unpassivated (110) face of rutile-structured TiO<sub>2</sub>, ordered monolayer of the alcohol C8H18O (R-OH → RO* + H*, R = octyl, H* on a surface anion), Γ = 3.49 molecules nm⁻², 2/cell; rev-vdW-DF2 (remark: this kind of calculation missed its lab check; sensitive to the slab's thickness; protons moved, so the layer isn't quite the equation's product); d<sub>SAM</sub> (top uncoated-surface atom to top adsorbate atom, excl. H) 6.9 angstrom
pristine Ir(111), ordered monolayer of the phosphonic acid C6H2F5O3P (R-PO(OH)2 → RPO3H* + ½ H2, R = pentafluorophenyl), Γ = 3.93 molecules nm⁻², 2/cell; rev-vdW-DF2 (remark: this kind of calculation missed its lab check); d<sub>SAM</sub> (top uncoated-surface atom to top adsorbate atom, excl. H) 8.6 angstrom
bare RuO2(110), ordered monolayer of the amine C8H19N (R-NH2 → RNH2*, R = octyl), 5.1 molecules per nm², 2 per cell; rev-vdW-DF2 (remark: this kind of calculation missed its lab check; r2SCAN+rVV10's magnetism here may be an artefact; without spin, though the layer may be magnetic); d<sub>SAM</sub> (top uncoated-surface atom to top adsorbate atom, excl. H) 10.1 angstrom
bare Co(0001), ordered monolayer of the alcohol C10H5F17O (R-OH → RO* + ½ H2, R = 1H,1H,2H,2H-perfluorodecyl), 3.17 molecules per nm², 1 per cell; rev-vdW-DF2 (remark: this kind of calculation missed its lab check); d<sub>SAM</sub> (top uncoated-surface atom to top adsorbate atom, excl. H) 12.1 angstrom
bare tetragonal SrTiO3(001), TiO2-ended, ordered monolayer of the thiol C18H38S (R-SH → RS* + H*, R = octadecyl, H* on a surface anion), Γ = 4.95 molecules nm⁻², 3/cell; rev-vdW-DF2 (remark: this kind of calculation missed its lab check; protons moved, so the layer isn't quite the equation's product); d<sub>SAM</sub> (top uncoated-surface atom to top adsorbate atom, excl. H) 22.1 angstrom
clean NiAl(110), ordered monolayer of the amine C6H7N (R-NH2 → RNH2*, R = phenyl), Γ = 4.33 molecules nm⁻², 2/cell; rev-vdW-DF2 (remark: this kind of calculation missed its lab check); d<sub>SAM</sub> (top uncoated-surface atom to top adsorbate atom, excl. H) 5.9 angstrom
clean RuAl(110), ordered monolayer of the phosphonic acid C6H2F5O3P (R-PO(OH)2 → RPO3H* + ½ H2, R = pentafluorophenyl), Γ = 3.19 molecules nm⁻², 2/cell; rev-vdW-DF2 (remark: this kind of calculation missed its lab check; r2SCAN+rVV10's magnetism here may be an artefact); d<sub>SAM</sub> (top uncoated-surface atom to top adsorbate atom, excl. H) 7.7 angstrom
hydroxylated α-Al2O3(0001), with 15.3 bridging OH per nm², ordered monolayer of the silanetriol C11H27NO3Si (O-H* + R-Si(OH)3 → O-Si(OH)2R* + H2O, R = 11-aminoundecyl), 3.41 molecules per nm², 2 per cell; rev-vdW-DF2 (remark: this kind of calculation missed its lab check; the silanes aren't cross-linked); d<sub>SAM</sub> (top uncoated-surface atom to top adsorbate atom, excl. H) 12.4 angstrom